Computed values

At the DD-PBE0 on HSE06 geometries level, vanadium substituting for silicon in β-silicon nitride (P6_3/m, hexagonal) (charge 0, spin 1/2, about Cs symmetry, nucleus: V with 4 N at 1.84 to 1.87 Å, part of the defect and with the most spin) (remark: not checked against measurements) shows a quadrupole coupling eQVzz/h of ⁵¹V of 6.15 MHz.